Simulation summary

formula & space group & method & result \\
\hline
triclinic B1 Li1 O3 Zn1 & P-1, no. 2 & r²SCAN & lowest q = 0 optical phonon frequency ν_opt (minus sign if imaginary) 76.74 1/cm; relative permittivity εr (electronic contribution, averaged over directions) 2.924; directionally averaged long-wavelength refractive index 1.710 \\
trigonal Al1 In3 N3 Sb1 & P3m1, no. 156 & HISS & lowest q = 0 optical phonon frequency ν_opt (minus sign if imaginary) 47.00 1/cm \\